Calculated properties

When KAlSi (P6<sub>3</sub>/mmc, No. 194) is calculated with PBEsol (remark: doubtful: two programs disagree under PBEsol), the c-axis phonon thermal conductivity κ<sub>ph</sub> at T = 300 K is 2.194 W/mK. When Ba<sub>2</sub>MgAgAu<sub>4</sub>Zn<sub>4</sub> (C2/m, No. 12) is calculated with PBEsol, the formation energy is -0.44 eV/atom.